Simulation summary

Q: What does DFT-r2SCAN give for an O atom (bonded to 3 In and 1 Zn at 1.94 to 2.28 Å) in amorphous indium zinc oxide with an atomic In:Zn ratio of 1:2 (quenched sample no. 5, free of defects) (remark: such values missed their lab check; a learned potential made the glass)?
A: The C_Q(¹⁷O) is -2.99 MHz and the electric field gradient asymmetry parameter is 0.77.

Q: What does rev-vdW-DF2 give for the band of the Si-O stretch of OH bonded to Hf and Si (one mode per cell) at the reacting site after the step O-H* + HfCl4 → O-HfCl3* + HCl on α-quartz SiO2(0001), geminal silanol density 9.7 nm⁻² (cell area 1.4 nm²) (remark: the product may have lower forms)?
A: The average length of the bonds undergoing the stretching vibration is 1.686 Å.

Task: estimate the HSE06 (relaxed in HSE06) result for a substitutional chlorine impurity (Cl_O) in an amorphous oxide of In and Zn in the atomic ratio 1:3 (at the oxygen position bound to zinc at 1.97, 1.99 and 2.06 Å and to indium at 2.22 Å before defect formation) (remark: a learned potential made the glass; not checked against measurements; one site in one model).
Answer: Fermi level, counted upwards from the conduction band minimum, at which the ion takes two electrons and parts into a neutral O vacancy and a distant ion (charge +1) 0.94 eV

Q: What does r2SCAN with half a core hole give for an O atom (neighbours Ga at 1.83 Å (which has 4 O), Zn at 2.04 Å (4 O), Zn at 2.08 Å (4 O), Zn at 2.23 Å (5 O); 3.88 Å from the defect) at an O vacancy (charge +2; the missing O was bonded to 4 Zn; nearest metals Zn at 1.6 Å, Zn at 1.9 Å, Zn at 2.2 Å, Zn at 2.5 Å and Zn at 3.1 Å) in amorphous gallium zinc oxide with an atomic Ga:Zn ratio of 1:5 (broadening = 1 eV, energy calibrated to expt. ZnO peak) (remark: such values missed their lab check; a learned potential made the glass; includes a lasting rearrangement of the glass)?
A: The E_onset (O K-edge, σ = 0.25 Mb) is 532.08 eV, the centre of gravity of the oxygen K-edge X-ray absorption spectrum over 528–548 eV is 538.80 eV, the O K-edge XANES peak energy (peak 1 of 4) is 534.4 eV, the energy position of oxygen K-edge XANES peak 2 of 4 is 536.4 eV, the O K-edge XANES peak position (peak 3 of 4) is 538.9 eV and the O K-edge XAS peak position (4th of 4 peaks) is 541.1 eV.

Task: estimate the DFT-r2SCAN result for an O vacancy with added H near the interface of amorphous La2O3 on amorphous SiO2 (1.8 Å into the amorphous La2O3 from interface 1) (remark: one site in one model; the defect moves or rebonds away from this site; a lower structure may be missing; the passivant doesn't stay bonded at the defect; includes a wider rearrangement of the stack; an unsure charge correction; not checked against measurements).
Answer: binding energy with respect to atomic H (positive = exothermic binding) at E_F = E_V of amorphous La2O3 4.58 eV and E_b(H) at E_F = midgap of a-La2O3 (vs. free H atom, E_b > 0 means bound) 2.72 eV

Task: estimate the r2SCAN+rVV10 result for a C atom (bonded to 2 H, C and S) of intact adsorbed EtSH on bare hexagonal La2O3(0001) (coverage 0.83 per nm²) (remark: at best metastable, as a reacted form is lower).
Answer: C–H bond length 1.09 Å, r(C-C) 1.52 Å, C–S bond length 1.83 Å and vertical position with respect to the top non-H surface atom prior to adsorption 2.7 Å

Task: estimate the DFT-r2SCAN result for a Ta atom (bonded to 5 N at 2.21 to 2.26 Å and 1 Ta at 2.87 Å; 3.0 Å from the defect's centre; 2.1 Å into the electrode from the electrode's outer plane) at O on N's site (0.9 Å outside the electrode's outer plane) in a stack of TaN(001)/a-HfO2/TaN(001) MIM structure with 4.8 added oxygen atoms per nm² (remark: one small model of the interface; the stack has a lower, rebuilt form).
Answer: ground-state atoms-in-molecules (AIM) charge on Ta 1.44 e

Q: What does RPBE on r2SCAN geometries give for dissolved Be in NiSi2 in Fm-3m (element-rich limits at μ_i = μ_i(pure element) or where a vacancy formation energy reaches zero, other compounds neglected) (remark: not checked against measurements)?
A: The Q_int (equilibrium, Ni-rich, from the most stable site) is 3.99 eV and the Q_int (equilibrium, Si-rich, from the most stable site) is 3.52 eV.

Q: What does transition-state theory with Eckart tunneling on PBE0-D3(BJ)//ωB97X-D3(BJ) give for the gas-phase protolysis B(CH3)2(NH2) + NH3 → B(CH3)(NH2)2 + CH4 (remark: the same calculation in ωB97M-V missed its lab check on rates)?
A: The log10 k at 100 °C (high-pressure limit, k in cm³ molecule⁻¹ s⁻¹) is -34.6, the log10 k at 200 °C (high-pressure limit, k in cm³ molecule⁻¹ s⁻¹) is -30.3, the log10 k at 300 °C (high-pressure limit, k in cm³ molecule⁻¹ s⁻¹) is -27.3 and the log10 k at 400 °C (high-pressure limit, k in cm³ molecule⁻¹ s⁻¹) is -25.1.

Q: What does DFT-HSE06 give for a calcium–zirconium defect pair (Ca_Ga–Zr_Ga) in β-Ga2O3 (lowest formation energy configuration for each q) (remark: not checked against measurements)?
A: The lowest principal value of the force dipole tensor at defect charge q = 0 (positive when it dilates the crystal) is 21.3 eV, the median of the three elastic dipole tensor eigenvalues for the defect with charge 0 (positive when the crystal tends to expand) is 24.1 eV and the elastic dipole tensor, max. principal value (q = 0, > 0 for expansion) is 26.4 eV.

Q: What does harmonic transition-state theory on RPBE//rev-vdW-DF2 give for the reaction AlH3(N(CH3)3)* → AlH3* + N(CH3)3* on Al-terminated RuAl(100) precovered with 2.5 Me-amd per nm² (1.61 nm² cell, Me-amd: N,N'-dimethylacetamidinate) (remark: only an estimate, as no saddle converged; may be too fast, as any rise to the separated fragments isn't counted)?
A: The log10 of the forward rate coefficient in s⁻¹ at 200 °C is 13.0, the log10 of the forward rate coefficient in s⁻¹ at 300 °C is 13.1 and the log10 of the forward rate coefficient in s⁻¹ at 400 °C is 13.1.

Q: What does harmonic transition-state theory on r2SCAN+rVV10//rev-vdW-DF2 give for AlHF2* → AlHF* + F* on the Al-terminated Ni2Al3(10-11) surface (remark: the same calculation in rev-vdW-DF2 missed its lab check on barriers)?
A: The log10 of the forward rate coefficient in s⁻¹ at 200 °C is 6.6, the log10 of the forward rate coefficient in s⁻¹ at 300 °C is 7.8, the log10 of the forward rate coefficient in s⁻¹ at 400 °C is 8.6, the log10 of the reverse reaction rate per site in s⁻¹ at unit coverages and 300 °C is 9.2 and the log10 of the probability of reaction per surface impingement from the gas at 300 °C is 0.0.